Crystal; Symmetry; Functional; Result
BaLaCuTiO6; P4/mmm, tetragonal; r²SCAN; first-stage gravimetric O2 release capacity 1.7 %
CuTcO4; Pbcn; r2SCAN+U+rVV10; "shear modulus μ 18 GPa; Young's modulus 50 GPa"
Sn3Te4; R-3m; r2SCAN+rVV10; minimum anti-site pair energy 1.15 eV
HgC12F23; P-1, triclinic; rev-vdW-DF2; total magnetic moment per atom 0.00 μB per atom